I-modified (100) Si (2×1 reconstruction, starting termination of one H per dimer atom, 0.8 I-for-H substitutions per nm²), recoil ejection of SiI from the surface, 33.0 eV center-of-mass recoil of SiI along the outward normal, with its Si atom 2.29 Å below the highest atom and 3 Si-Si bonds to the substrate, cell area 1.18 nm², T = 0 K, one trajectory by r²SCAN molecular dynamics → force pulling the SiI fragment back toward the surface at 8.33 fs 3.35 eV/Å, force pulling the SiI fragment back toward the surface at 16.8 fs 4.50 eV/Å, force pulling the SiI fragment back toward the surface at 25.36 fs 3.30 eV/Å, force pulling the SiI fragment back toward the surface at 34.02 fs 2.27 eV/Å, force pulling the SiI fragment back toward the surface at 42.8 fs 1.80 eV/Å, force pulling the SiI fragment back toward the surface at 51.72 fs 1.67 eV/Å
fourth transition state (TS4) of HF2⁻ attack on the Si-N bond of the silicon nitride model cluster Si(NH2)2F-NHSiH3 in water, 6 further explicit waters, etchant at 1 mol/L, associative path; at this point: 2 H transfers by ωB97M-V/SMD//B3LYP-D4 → Wiberg bond index (WBI) for the Si-N bond to the departing group 0.46, IAO charge on the central Si atom 1.84 e, charge of the departing N atom in the intrinsic atomic orbital basis -0.94 e
surface site with coordination number 5 on α-AlF3(01-12), ligand transfer F* + SOCl2 → Cl* + SOFCl, which hands Cl to a top Al atom (originally bonded to 5 F), in-plane supercell area: 1.92 nm2 by HSE06-D3(BJ)//r²SCAN+rVV10 (remark: not checked against measurements) → E_ads of the reactant prior to reaction (more negative = stronger binding) -1.46 eV, E(adsorbed products) − E(separated reactants) 0.09 eV
CH2N(ads) → CH2(ads) + N(ads) on CoSi2(110) with mixed Co/Si termination by harmonic transition-state theory on rev-vdW-DF2 (remark: this method missed its lab check on barriers) → log10 of the forward rate coefficient in s⁻¹ at 200 °C -0.4, log10 of the forward rate coefficient in s⁻¹ at 300 °C 1.9, log10 of the forward rate coefficient in s⁻¹ at 400 °C 3.5, lg(k_rev/s⁻¹) at 300 °C, site-normalised, unit coverages 0.0
carbon (No. 227), (S_C–H_i) defect complex, total spin moment of 1 μB in the 0 charge state and 0 μB in the -1 charge state by HISS (remark: such values missed their lab check) → emission FWHM at 0 K for hole capture in charge state -1 0.40 eV
aqueous-phase ligand exchange [Zn(NO3)2(H2O)4] + NO3⁻ ⇌ [Zn(NO3)3(H2O)3]⁻ + H2O, ligand, in any protonation state: nitrate by PBE0-D3(BJ)/SMD//B3LYP-D4 with no outer waters (remark: the same calculation in ωB97M-V/SMD missed its lab check; the method's mean absolute error on like measurements is 10.0 log units) → base-10 logarithm of the binding constant K at 25 °C -0.5
amorphous oxide of Ga and Zn in the atomic ratio 1:5, Ga atom (bonded to 4 O; 3.32 Å from the defect) at an O vacancy holding two H (charge +2; as one H on metal and a hydroxyl; the missing O was bonded to 2 Ga and 1 Zn; nearest metals Ga at 1.7 Å, Zn at 2.0 Å, Ga at 2.9 Å, Zn at 3.0 Å and Ga at 3.3 Å) by DFT (r2SCAN) (remark: such values missed their lab check; a learned potential made the glass) → ⁷¹Ga C_Q -22.6 MHz, electric field gradient asymmetry parameter 0.58
adsorbate-free NiAl(110), ordered monolayer of the carboxylic acid C9H18O2 (R-COOH → RCOO* + ½ H2, R = octyl), surface density 4.33 molecules per nm², 1 in each cell by rev-vdW-DF2 (remark: this kind of calculation missed its lab check; such changes were mostly too negative) → work-function modification Δϕ due to the coating -1.82 eV
iridium (No. 225), Cu solute atom at the (111) surface, surface: vicinal (332) (unreconstructed), step: B (close-packed, triangular microfacet), terrace width: 12.5 Å, coverage: 1 Cu/8.1 Å of step, configuration: step-attached adatom by DFT-PBEsol → height relative to the unrelaxed step edge -0.21 Å, lateral position relative to the bulk-terminated step edge (lower-terrace side positive) 2.15 Å, shortest copper-iridium distance 2.46 Å
adsorbate-free Cu (111) facet, intact adsorbed Zr(NEtMe)4, coverage = 0.67/nm2 by r²SCAN on r²SCAN+rVV10 geometries → Φ (with adsorbate) 3.56 eV
H_i defect in amorphous In-Mg oxide, cation ratio In:Mg = 5:1, charge state +1, H forms a hydroxyl on an O with two Mg neighbours (2.10, 2.11 Å) and one In (2.21 Å), nearest other O 1.84 Å from H by DFT (r2SCAN) (remark: a learned potential made the glass; this method's wavenumbers just missed their lab check) → ω(O-H), harmonic stretch 3498 1/cm, length of the O–H bond 0.975 Å, q_Bader(H) 0.59 e
Ag(111) (clean surface), ordered monolayer of the carboxylic acid C12H25NO2 (R-COOH → RCOO* + ½ H2, R = 11-aminoundecyl), surface density 5.56 molecules per nm², 2 in each cell by r²SCAN+rVV10 on rev-vdW-DF2 geometries (remark: not checked against measurements) → average reaction energy per adsorbate (uncoated surface and gas as reference, negative = favourable) -1.55 eV, bare-substrate work function 4.53 eV
purple plague (No. 225), suspended (110)-oriented film, 1.7 nm in thickness,, 8 atomic layers thick, [001] transport direction, T = 300 K by RPBE on rescaled r²SCAN geometries (remark: not checked against measurements) → G_ball/W (ΔEF = -0.2 eV) 14.3 G₀/nm, G_ball/W (ΔEF = -0.1 eV) 14.5 G₀/nm, G_ball/W (ΔEF = +0.1 eV) 14.0 G₀/nm, G_ball/W (ΔEF = +0.2 eV) 13.2 G₀/nm
zinc blende indium phosphide, Pt_In, energetically preferred configuration in each charge state by hybrid DFT (HSE06) (remark: the spin is unsure) → transition level ε(0/-) measured from the VBM 0.85 eV, pressure coefficient of the (0/-1) transition level relative to the valence band maximum -5 meV/GPa, shift per unit pressure of the (0/-1) trap depth measured from the conduction band edge, EC − ET 94 meV/GPa
cadmium telluride (No. 216), shear plane (001), shear direction [110], remaining stresses zero by DFT (r2SCAN) → shear-induced dilatation at 36.8% shear strain -2.6 %, shear-induced dilatation at 38.5% shear strain 1.7 %
reaction [Hf(OH)6]²⁻ + C2H6O2 ⇌ [Hf(C2H5O2)(OH)5]²⁻ + H2O in aqueous solution, ligand, in any protonation state: ethylene glycol by DLPNO-CCSD(T)/CBS//B3LYP-D4 plus ωB97M-V/SMD solvation with no outer waters (remark: not checked against measurements, and ωB97M-V/SMD's mean absolute error on binding constants is 9.3 log units) → log K at 25 °C 0.7
monoclinic zirconia (No. 14), (N_O–N_O) defect complex, charge -1, spin 1/2, on the O site with 4 Zr at a mean 2.21 Å and the O site with 4 Zr at a mean 2.21 Å, about Ci symmetry, nucleus: Zr with 6 O at 2.07 to 2.27 Å and 1 N at 2.27 Å, 2.27 Å from the atom with the most spin, mean of 2 alike by hybrid DFT (HSE06) (remark: this charge is never the stable one) → ⁹¹Zr quadrupole coupling constant CQ -20.4 MHz, asymmetry parameter η 0.40, Voronoi atomic spin population ρ 0.009 electrons, integrated s spin density inside the atomic PAW sphere 0.002 electrons, p-orbital spin population in the atom's PAW sphere 0.002 electrons, atomic d spin population ρd (PAW sphere) 0.003 electrons
adsorbate-free Mo (110) facet, surface Mo atom (bonded to 10 Mo, and to 2 C and O of the adsorbate; 0.1 Å above the adsorbate-free surface's top heavy atom) beside intact adsorbed 2,2,6,6-tetramethyl-3,5-heptanedione (enol), coverage = 0.65/nm2 by r²SCAN on r²SCAN+rVV10 geometries → ground-state Bader charge of Mo 0.28 e, Bader charge on Mo in the core-hole state, including the charge of the hole -0.17 e
the aqueous cleavage of the Si-Si bond of SiH2(SiH3)-SiH3 (a cluster model of silicon) by OH⁻, 2 further explicit waters, etchant at 1 mol/L, associative path by ωB97M-V/SMD//B3LYP-D4 (remark: this method missed its lab check) → electronic energy of the reactant complex relative to the isolated reactants -19.7 kJ mol⁻¹, relative electronic energy of TS1 (Si–O bond forming, separated reactants = 0) -21.0 kJ mol⁻¹, ΔEel (separated reactants → INT1 adduct) -33.1 kJ mol⁻¹, electronic energy change from the separated reactants to the second transition state, in which the Si–Si bond is cleaved -11.3 kJ mol⁻¹, ΔEel(separated reactants → IM2, bond broken and new group on the central atom) -30.5 kJ mol⁻¹, electronic energy of TS3 (H transfer) relative to the separated reactants -15.6 kJ mol⁻¹
attack of aqueous F⁻, accompanied by NH4⁺, on SiO2 (modeled by the SiF3-OSiH3 cluster) with rupture of the Si–O bond, with 3 extra water molecules treated explicitly, 1 mol L⁻¹ preassembled etchant, via an associative pathway by r²SCAN-D4/SMD//B3LYP-D4 (remark: this method missed its lab check) → ΔG‡ at 25 °C (maximum rise in G from the reactants or any prior minimum) 24.9 kJ mol⁻¹, log10 k (Eyring, per bond, k in s⁻¹, 25 °C, 1 M preassociated etchant) 8.4
Ru(acac)3 adsorbed on Ru(0001) precovered with 5.7 CO per nm², 1.59 nm² cell, acac: acetylacetonate by RPBE//rev-vdW-DF2 (remark: the same calculation in rev-vdW-DF2 missed its lab check on clean surfaces) → surface binding energy of the adsorbate, Eb (negative if bound) 2.27 eV, change in adsorption energy relative to the clean surface (positive = weaker binding) 1.22 eV
indium gallium zinc oxide (No. 160), Pt_i by DD-RSH-CAM (remark: a further charge may be stable; a lower state may be missing; this method missed its lab check) → highest stable charge state 4 e, lowest stable charge state q 0.00 e
amorphous In-Zn oxide (In:Zn = 1:2), Zn atom (neighbours O at 1.92, 1.92 and 1.94 Å; nearest metal Zn at 2.86 Å; 2.52 Å from the defect) at an O vacancy (charge +2; the missing O was bonded to 1 In and 3 Zn; nearest metals Zn at 2.0 Å, Zn at 2.1 Å, Zn at 2.5 Å, In at 2.8 Å and In at 2.9 Å) by DFT (r2SCAN) (remark: such values missed their lab check; a learned potential made the glass; includes a lasting rearrangement of the glass) → ⁶⁷Zn C_Q 46.7 MHz, electric field gradient asymmetry parameter 0.35
hydroxylated wurtzite ZnO(0001), with 5.6 bridging OH per nm², I atom (bonded to Zn of the surface; accepting an H bond from O; one of 2 alike) of reacted SiH2I2 (split into SiH2 (on O) and 2 × I (on Zn)), coverage 0.92 per nm² by PBEsol ΔSCF on r²SCAN+rVV10 geometries (remark: not checked against measurements; the slab has an unscreened polarization field; other products may be lower) → I 3d5/2 core-electron binding energy shift (ΔCEBE) relative to I bound to Si in an isolated SiH2I2 molecule -4.02 eV